With HSE06, we obtain for a $\mathrm{Ge_{Nb}}$ center (6-fold site) in tetragonal Nb$_3$B$_2$ (space group No. 127) (substituted fraction x = 1/18) a substitutional energy of 3.88 eV.

Calculations on Se substituting for O (site 6 of 6) in Ca2LaNbO6 (space group Pc) (1 in 24) with HSE06 yield a substitutional energy of 3.91 eV.

With r2SCAN+D3(BJ)-ATM, we obtain for the (100) facet of orthorhombic InTaO$_4$ (indium tantalate) (space group No. 65) (film thickness 16.9 Å) a CBM depth below vacuum of 6.10 eV.

Calculations on a tetragonal AuPdSc$_2$(110) slab (space group No. 123) (film thickness 4.7 Å) with r2SCAN+SOC yield a theoretical band gap of 0.00 eV.

Calculations on Nb substituting for Ti in Tl3TiOF5 (space group P1) (1 in 4) with HSE06 (remark: doubtful: two programs disagree under PBEsol) yield a highest spin moment of any atom of 0.495 μ_B.

Calculations on tetragonal La$_5$CS$_4$ (space group No. 87) with MACE-MPA-0 (machine-learned potential) yield a formation energy per atom of -1.77 eV atom⁻¹.

Calculations on a monoclinic CuYSrS$_3$(010) slab (space group No. 11) (film thickness 3.9 Å) with PBEsol yield a surface energy σ of 0.71 J/m².

Calculations on a neutral $\mathrm{Ag_{Zn}}$ center (site 1 of 2) in tetragonal Zn$_3$AgPt$_{12}$ (space group No. 123) (32-atom host supercell) with r²SCAN yield a density of electronic states g(E) within roughly 0.4 eV on either side of the Fermi level of 0.751 states/eV per atom.

As measured, Co0.4989Al0.4989 (alloy, B2, Pm-3m) has a Young's modulus of 296 GPa (polycrystal, 298 K, piezoelectric ultrasonic composite oscillator). Calculations on cubic CoAl (cobalt aluminide) (space group No. 198) with PBEsol yield a density of electronic states g(E) within roughly 0.4 eV on either side of the Fermi level of 0.951 states/eV per atom, a shear modulus (VRH average) of 92.29 GPa, a Hill-averaged Young's modulus of 236.3 GPa, a c$_{11}$ of 316.9 GPa, a c$_{12}$ of 110.0 GPa and a c$_{44}$ of 85.53 GPa.

With PET-OMat-S (machine-learned potential), we obtain for cubic Zn$_2$AgZr (space group No. 225) a shear modulus (VRH average) of 39.27 GPa, a Hill-averaged Young's modulus of 104.4 GPa, a c$_{11}$ of 137.3 GPa, a c$_{12}$ of 84.12 GPa, a c$_{44}$ of 50.99 GPa and a Voigt-Reuss-Hill Poisson ratio ν$_{VRH}$ of 0.329.

Calculations on a $\mathrm{S_{F}}$ center (site 1 of 2) in rhombohedral Rb$_3$SbF$_6$ (space group No. 146) (substituted fraction x = 1/24) with PBEsol yield a theoretical maximum gap around the Fermi energy of 2.409 eV and a theoretical energy gap between occupied and unoccupied states of 0.310 eV.

Calculations on a B1 chromium nitride(001) slab (film thickness 4.1 Å) with PBEsol (remark: not the ground state) yield a surface energy σ of 0.90 J/m².